Calculated properties

CaBeGe (space group No. 129), compare: mixture by BEEF-vdW against the same mixture => BEEF-vdW energy relative to the mixture of competing phases 85 meV atom⁻¹
SrCa7Pd2 (space group No. 225), compare: mixture by BEEF-vdW against the same mixture => BEEF-vdW energy relative to the mixture of competing phases 44 meV atom⁻¹